Formula & Space group & Functional & Result \\
\hline
Ga3AlN2P2 & P3m1 & DFT-HSE06 & elastic constant C44 58.89 GPa; Poisson's ratio (Hill average) 0.260; Vickers hardness (empirical estimate) 10.44 GPa; longitudinal speed of sound in a polycrystal 6.954 km/s; transverse speed of sound in a polycrystal 3.961 km/s; elastic Debye temperature 527.3 K \\
InGeAsS & P3m1 & PET-OMAD-S+D3(BJ) (machine-learned potential) & elastic constant C44 20.59 GPa; Poisson's ratio (Hill average) 0.244 \\
RbCdP & P-6m2 & PET-OMAD-S (machine-learned potential) & elastic constant C44 10.57 GPa; Poisson's ratio (Hill average) 0.253; longitudinal speed of sound in a polycrystal 3.527 km/s; transverse speed of sound in a polycrystal 2.029 km/s; elastic Debye temperature 217.0 K \\
Pd$_2$AuCu & P4/mmm & EAM (force field) & elastic constant C44 66.05 GPa; Poisson's ratio (Hill average) 0.377; longitudinal speed of sound in a polycrystal 4.082 km/s; transverse speed of sound in a polycrystal 1.812 km/s; elastic Debye temperature 249.0 K \\
In6NP2As3 & P3m1 & PET-OMAD-S (machine-learned potential) & elastic constant C44 23.50 GPa; Poisson's ratio (Hill average) 0.316; Vickers hardness (empirical estimate) 3.975 GPa; longitudinal speed of sound in a polycrystal 4.226 km/s; transverse speed of sound in a polycrystal 2.194 km/s; elastic Debye temperature 249.9 K \\
MgRuIrSn & F$\bar{4}$3m & DFT-PBEsol & elastic constant C44 116.3 GPa; Drude plasma energy (mean over directions) 5.815 eV; resistivity times mean free path, ρλ (mean over directions) 11.87 10⁻¹⁶ Ω m²; Poisson's ratio (Hill average) 0.273; longitudinal speed of sound in a polycrystal 5.229 km/s; transverse speed of sound in a polycrystal 2.921 km/s \\
TaMo$_2$Ga & P4/mmm & PET-OMAD-S (machine-learned potential) & elastic constant C44 68.71 GPa; Poisson's ratio (Hill average) 0.343; longitudinal speed of sound in a polycrystal 5.048 km/s; transverse speed of sound in a polycrystal 2.469 km/s; elastic Debye temperature 330.6 K \\
In$_4$Al$_2$P$_3$Sb$_3$ & P3m1 & MACE-MPA-0 (machine-learned potential) & elastic constant C44 19.22 GPa; Poisson's ratio (Hill average) 0.321; Vickers hardness (empirical estimate) 3.349 GPa; longitudinal speed of sound in a polycrystal 4.264 km/s; transverse speed of sound in a polycrystal 2.191 km/s; elastic Debye temperature 237.5 K \\